Simulation summary

| formula | symmetry | case | method | phonon frequency below which 50% of the heat is carried for a grain size of 100 nm [cm-1] | phonon frequency below which 90% of the heat is carried for a grain size of 100 nm [cm-1] |
|---|---|---|---|---|---|
| LaMn3Cr4O12 | Im-3 | at 300 K | r2SCAN+U | 103 | 294 |